DFT results

| Compound | Symmetry | System | Theory | Net moment [μB/atom] |
|---|---|---|---|---|
| hexagonal Co4 Fe1 Pt1 | P6/mmm | under +4.5% shear between [0001] and [11-20] | HSE | 1.9 |
| trigonal Mn1 Sb2 Ti1 | P-3m1 | UUD spin structure | BLYP+SOC | 0.3 |
| Co3CuInBi | P3m1 | - | vdW-DF-cx | 0.3 |
| Ti2Nb2AgCu5 | P4mm | - | r2SCAN+rVV10 | 0.1 |